binary-encounter-Bethe (BEB) theory on G0W0 levels//ωB97X-D3(BJ) run on gaseous TeH(NCO), name: hydrido(isocyanato)tellurium (remark: not checked against measurements) finished: electron-impact ionization rate coefficient (Maxwellian electrons, kT = 2 eV) = 4.3e-16 m³/s, electron-impact ionization rate coefficient (Maxwellian electrons, kT = 3 eV) = 2.8e-15 m³/s, electron-impact ionization rate coefficient (Maxwellian electrons, kT = 5 eV) = 1.6e-14 m³/s, electron-impact ionization rate coefficient (Maxwellian electrons, kT = 10 eV) = 7.5e-14 m³/s
detailed balance with unit sticking on RPBE//rev-vdW-DF2 run on cyclo[CH(SiH3)CHCHCHCH] adsorbed on Ni/Si-terminated NiSi(010) (axes b < a < c) (remark: the same calculation in rev-vdW-DF2 missed its lab check on binding energies) finished: log10 of the desorption rate constant in s⁻¹ (200 °C) = 9.3, log10 of the desorption rate constant in s⁻¹ (300 °C) = 11.2, log10 of the desorption rate constant in s⁻¹ (400 °C) = 12.5
DFT-PBEsol run on Ta [Im3̄m], Fe_Ta at the 1/2⟨111⟩ edge dislocation, b = 1/2⟨111⟩, line direction ⟨112⟩, slip plane (110), defect spacing of 8.0 Å along the line finished: distance from Fe to its nearest atom (in the bulk) = 2.75 Å, Löwdin charge of Fe (in the bulk) = 0.37 e
DFT (r2SCAN) run on amorphous In-Zn oxide (In:Zn = 1:5), O atom (bonded to 1 In and 3 Zn; 3.71 Å from the defect) at an O vacancy holding two H (charge +2; as one H on metal and a hydroxyl; the missing O was bonded to 4 Zn; nearest metals Zn at 1.9 Å, Zn at 2.0 Å, Zn at 2.2 Å, Zn at 2.4 Å and Zn at 2.7 Å) (remark: such values missed their lab check; a learned potential made the glass) finished: quadrupole coupling C_Q of ¹⁷O = 2.59 MHz, field-gradient asymmetry η = 0.65
PBEsol on HSE06 geometries run on rutile SnO₂, Al at the Sn position paired with F at the O position, charge +1, spin 1/2, about Cs symmetry, nucleus: Sn with 6 O at 2.06 to 2.07 Å, 4.62 Å from the atom with the most spin finished: net spin on the atom (in its Voronoi cell) = -0.001 electrons
HSE06-D3(BJ)//r2SCAN+rVV10 with a ωB97M-V cluster correction run on otherwise Cl-passivated Si(001)-(2 × 1) surface, reaction B(CH3)3(g) → B(CH3)2* + CH3* (dissociative adsorption) at the two atoms of one dimer (bare Si and bare Si), simulation cell of area 2.36 nm² (remark: r2SCAN+rVV10 missed its lab check on barriers) finished: activation barrier (from the adsorbed state) = 0.14 eV, transition-state energy (relative to the separated reactants) = -0.32 eV, reverse barrier = 1.98 eV, overall barrier (largest rise from any state to a later one) = 0.14 eV
r2SCAN+rVV10 run on (Mg, Ge)-codoped w-AlN with Mg on 25% and Ge on 25% of cation sites, zero pressure, single Al₂₄Mg₁₂Ge₁₂N₄₈ SQS realization, lowest switching path found with all atoms free to move independently, 48 f.u. finished: volume per cation site (at the transition state) = 22.47 Å³, c/a ratio (at the transition state) = 1.608, computed band gap (at the transition state) = 2.30 eV
DFT (r2SCAN) run on gallium nitride (GaN), In at the Ga position paired with Li at the Ga position, charge -2, Cs symmetry, local vibrational mode: the 8th highest of 9, in a phonon gap (remark: its lab check passed, but had no case like this) finished: isotope shift of the harmonic wavenumber (⁶Li in place of ⁷Li at the defect's Li) = 8.2 cm-1
HISS run on bixbyite Y₂O₃, O self-interstitial, total magnetization (μB): 1 for q = -1, 0 for q = -2 (remark: one charge is never the lowest (negative U); such barriers missed their lab check, and real ones can be far lower) finished: classical capture barrier from the configuration-coordinate curves (electron capture at charge -1) = 0.81 eV, Marcus capture barrier (electron capture at charge -1) = 1.01 eV
r2SCAN + transition-state theory run on O vacancy occupied by a single H atom in a-InGaZnO₄, averaged over sites (remark: a learned potential made the glass; not checked against measurements; in r2SCAN it would probably ionise first at some sites) finished: log10 of the lowest-barrier hop's rate per second (charge +1, H moves among the metals, at 100 °C) = -10.9, log10 of the lowest-barrier hop's rate per second (charge +1, H moves among the metals, at 250 °C) = -4.0, log10 of the lowest-barrier hop's rate per second (charge +1, H moves among the metals, at 400 °C) = -0.1
LAK on r2SCAN+rVV10 geometries run on Mo-site-doped 2H-MoS₂ (P63/mmc) with an atomic ratio Ta/(Mo + Ta) of 3.12% (5.8×10²⁰ cm⁻³), layered bulk, neutral dopants in a periodic supercell, undoped r2SCAN+rVV10 lattice parameters, without SOC (remark: not checked against measurements) finished: Fermi level below the valence band edge = 0.296 eV, Fermi level below the conduction band edge = 1.338 eV
r2SCAN+rVV10 run on GaAs(110)-supported Sn_4 cluster (bare support), lowest-energy 3D or upright configuration finished: shortest Sn-Sn distance within the cluster = 2.98 Å, shortest distance to a surface Ga atom = 2.66 Å, net Bader charge on the cluster = 0.89 e, net Hirshfeld spin moment on the cluster = 0.0 μB, adhesion energy against the free cluster frozen in this shape (positive if bound) = 5.06 eV
ωB97X-D3(BJ) run on formation of Mo(OH)Cl₃I from MoOCl₃ and HI via gas-phase addition finished: Hirshfeld charge on the Mo in the product = 0.67 e
DFT (r2SCAN) run on 4H-SiC [P6₃mc], F at the C position paired with Ge at the Si position, 4H polytype, charge +1, on the C site with 4 Si at 1.89 Å and the Si site with 4 C at 1.89 to 1.90 Å, atom: C with 3 Si at 1.88 to 1.91 Å and 1 Ge at 2.05 Å, 2.0 Å from the defect finished: Bader charge of C (ground state) = -2.42 e, change in the Bader charge of C (from the perfect crystal) = 0.35 e
RPBE run on diffusion of B along the coincidence interface between Ir(111) and N-terminated TiN(111), 16:13 lattice match, 13.9° rotation, strains of 0.8% and 0.8% in TiN (remark: the same calculation in r2SCAN missed its lab check; an idealized interface) finished: segregation energy from its most stable site in bulk Ir (negative if bound) = -1.47 eV
RPBE on r2SCAN+rVV10 geometries run on free-standing monolayer 1H-MoS₂ with one Nb_Mo substitutional defect and one adsorbed Re atom (remark: the same calculation in r2SCAN+rVV10 missed its lab check) finished: energy relative to the free atom (at the transition state for passing through) = 0.16 eV, energy relative to an adatom on the pristine sheet (at the transition state for passing through) = 1.13 eV
ωB97M-V//ωB97X-D3(BJ) run on gaseous Ti(C5Me5)H2, name: dihydrido(pentamethylcyclopentadienyl)titanium (remark: not checked against measurements) finished: adiabatic electron affinity = 0.82 eV
r2SCAN+rVV10 run on amorphous hydrogenated silicon-rich nitride (SiN:H) with 13 atomic percent hydrogen (simulation cell Si₅₂N₅₆H₁₆), reaction Si-Si + H2 → Si-H + H-Si of one molecule with one Si-Si bond, single representative site, bond length 2.37 Å, nearest neighbors 1 H, 2 N and 1 Si for the attacked Si and 2 N and 2 Si for the leaving Si, whose other bonds lie at 105°, 115° and 124° to the breaking bond (remark: the glass is a bond-switching model) finished: zero-point correction to the energy of the molecule beside the bond before it reacts (relative to the free gas and the empty glass) = 0.20 eV, zero-point correction to the reaction energy (from the free gas and the empty glass) = 0.24 eV
r2SCAN+rVV10 + transition-state theory with a kT/h prefactor run on an O vacancy near the interface of GeO2 on Ge(001), 2.1 Å into the amorphous GeO2 from interface 1, total charge 0, reaction: Ge-Ge + HF → Ge-F + H-Ge (remark: one path at one site in one model; the reactants have a lower arrangement; not checked against measurements) finished: log10 of the zero-point-corrected forward rate per second (at 125 °C) = -10.4, log10 of the zero-point-corrected forward rate per second (at 400 °C) = -0.7
optB88-vdW//rev-vdW-DF2 run on the reaction HCOOH* → HCOO* + H* on Mo(321) precovered with 10.8 F per nm², 1.11 nm² cell (remark: not checked against measurements) finished: reaction energy (each species adsorbed separately) = -0.52 eV
HSE06-D3(BJ)//r2SCAN+rVV10 run on otherwise unpassivated GaSb(110) surface, reaction H* + H* → H2(g) (recombinative desorption) at two bonded surface atoms (Ga-H and Sb-H), surface supercell of 1.58 nm² (remark: r2SCAN+rVV10 missed its lab check on barriers) finished: activation barrier = 1.22 eV, reverse barrier (from the adsorbed products) = 1.29 eV
r2SCAN+rVV10 on rescaled r2SCAN geometries run on ruthenium oxide (RuO₂) [P4₂/mnm], He at a vacancy trap on the Ru sublattice (remark: not checked against measurements; run without spin, though r2SCAN would give the crystal moments) finished: log10 of the vacancies per host atom needed to trap half of the He (100 °C) = -21.1, log10 of the vacancies per host atom needed to trap half of the He (400 °C) = -11.9, log10 of the vacancies per host atom needed to trap half of the He (800 °C) = -7.6
DFT (r2SCAN) run on interfacial In dangling bond backed by two P and one O, with F added, in Al₂O₃ on In-terminated InP(001), 0.4 Å inside InP from interface 1, the cation-terminated top InP (001) surface capped by Al₂O₃ (remark: one site in one model; the site was built around H, so may be tight; a lower structure may be missing; the passivant also bonds to other atoms; not checked against measurements) finished: binding energy (positive if bound) relative to a free F atom (charge 0 before and after) = 5.31 eV, binding energy (positive if bound) relative to a free F atom (Fermi level at the CBM of InP) = 5.31 eV
DFT-PBEsol run on TiN [Fm-3m], randomly placed B atoms on N sites, 2.9 per 100 lattice sites, or 6% of the N sites finished: density of states at the Fermi level = 0.39 states/(eV atom)